Computed values

## GaN, P replacing N paired with the N vacancy, charge 0, spin 1/2, about Cs symmetry, nucleus: Ga with 4 N at 1.93 to 1.94 Å, 6.19 Å from the atom with the most spin
DD-PBE0 on HSE06 geometries results
quadrupole coupling eQVzz/h of ⁶⁹Ga: 3.42 MHz
net spin on the atom (in its Voronoi cell): 0.011 electrons